First-principles data

[LDA] (100)-oriented intermetallic TaCo2Ni surface [No. 119], 9.0-Å-thick slab (remark: doubtful: it includes the strain energy of another functional's geometry): surface energy = 3.30 J m-2
[SOGGA11] Sc4Ga3Ge (scandium gallium germanide) [No. 25]: electronic density of states near the Fermi level (within about 0.4 eV) = 0.707 states/eV per atom
[r2SCAN] Li14N6O3P2 [No. 147], neutral O self-interstitial, calculated in a cell of 25 atoms: max. displacement of host atoms = 0.607 Å
[r2SCAN] Pb2SnS3 (lead tin sulfide) [No. 71], (100) surface plane, 4.1-Å-thick slab: ionization potential = 4.97 eV
[PBEsol] intermetallic CaPtAl [No. 129]: bulk modulus B = 74 GPa
[r2SCAN] MgZnO2 (magnesium zinc oxide) [No. 26], neutral missing O atom (site 1 of 2), calculated in a cell of 32 atoms: mean radial displacement of the defect's first coordination shell (positive outward) = -0.119 Å, max. displacement of host atoms = 0.299 Å
[HSE06] PbHfO3 (lead hafnium oxide) [No. 160], neutral missing O atom, 35-atom cell, chemical potentials of the pure elements (remark: doubtful: it includes the strain energy of another functional's geometry): defect formation energy = 5.39 eV
[r2SCAN] rock-salt SSc [No. 225], O-for-S substitution, 1 of 16 replaced: ΔE_sub = -0.84 eV
[r2SCAN] B1 GaN, Fe-for-Ga substitution, 1 of 27 replaced (remark: doubtful): net magnetic moment of the simulation cell (spin only) = 5 μ_B, highest spin moment of any atom = 3.911 μ_B
[HSE06] N4SiSnZn2 [No. 31]: absorption edge at α = 10 μm⁻¹ = 4.259 eV, reflectance R at λ = 589 nm = 15.69 %, 589 nm refractive index = 2.312, imaginary refractive index (589 nm) = 0.000, 193 nm refractive index = 2.752, imaginary refractive index (193 nm) = 0.690
[HSEsol] (010)-oriented AsRuSb surface [No. 14], 6.4-Å-thick slab: theoretical smallest valence-to-conduction band gap at the same k-point = 0.587 eV
[PBEsol] LiRhSe2 (lithium rhodium selenide) [No. 164]: ΔH_f = -0.76 eV/atom